Computed values

When the (010) surface of C8H8BF2LiN2O4 (space group P21/m) (ending in N (out of ON) over C, 2 H, C, C, 2 H, 2 H, C, C, 2 H, C, ON, O, C, LiBF2, C, O, ON, C, 2 H, C, C, 2 H, 2 H, C, C, 2 H, C, ON and O and, on the other side, ending in O (out of ON) over O, C, LiBF2, C, O, ON, C, 2 H, C, C, 2 H, 2 H, C, C, 2 H, C, ON, O, C, LiBF2, C, O, ON and C) is calculated with r2SCAN+rVV10, the mean surface energy is 0.22 J/m², the filled surface states above valence top is 0.27 eV and the mean tensile surface stress averaged over directions is 0.0 N/m.
We ran r2SCAN+rVV10 on UOICl (space group R3m) and found that its calculated layer band gap is 0.52 eV, its calculated layer least direct gap within one spin is 0.58 eV and its calculated layer band gap with spin-orbit coupling is 0.24 eV.
When a C24H28Nd2O26(110) slab (space group P-1) (terminated by O (out of 4 O) over 3 H (out of CH4O), CHO (out of CH4O), 3 O (out of 4 O) and H) is calculated with r2SCAN+rVV10, the surface energy is 0.4 J/m².
We ran HSE06 on a Gd4Al4O11(010) slab (space group Pm) (terminated by a half-occupied layer of Gd2O over 2 O, from the bulk band edges) and found that its electron affinity is 0.1 eV.